First-principles data

r2SCAN + SOC run on ordered Ba0.5Ca0.5Te2 [No. 125], n-type carriers (remark: The undoped crystal's own electrons and holes change the coefficient by 10 μV/K or more up to 10¹⁹ per cm³ at 600 K and up to 10²⁰ at 900 K, and the second set's often at heavier doping and lower temperature too. Those values hang on the gap, and on giving electrons and holes the same relaxation time. r2SCAN usually makes a gap too narrow. HSE06 gives these bands a gap of 0.80 eV) finished: S (600 K, doping 1e+18 cm⁻³) = -234 μV/K, S (600 K, doping 1e+19 cm⁻³) = -509 μV/K, S (600 K, doping 1e+20 cm⁻³) = -335 μV/K, S (600 K, doping 1e+21 cm⁻³) = -159 μV/K
HSE06 + SOC run on ordered MgTe0.75S0.25 [No. 25], hole-type charge carriers finished: S (600 K, doping 1e+18 cm⁻³) = 602 μV/K, S (600 K, doping 1e+19 cm⁻³) = 404 μV/K, S (600 K, doping 1e+20 cm⁻³) = 206 μV/K, S (600 K, doping 1e+21 cm⁻³) = 54 μV/K
HSE06 + SOC run on HgSnS [No. 63], n-type carriers finished: S (600 K, doping 1e+18 cm⁻³) = -18 μV/K, S (600 K, doping 1e+19 cm⁻³) = -19 μV/K, S (600 K, doping 1e+20 cm⁻³) = -27 μV/K, S (600 K, doping 1e+21 cm⁻³) = -24 μV/K
r2SCAN + SOC run on SrB2S4 [No. 148], hole-type charge carriers finished: S (600 K, doping 1e+18 cm⁻³) = 790 μV/K, S (600 K, doping 1e+19 cm⁻³) = 592 μV/K, S (600 K, doping 1e+20 cm⁻³) = 394 μV/K, S (600 K, doping 1e+21 cm⁻³) = 196 μV/K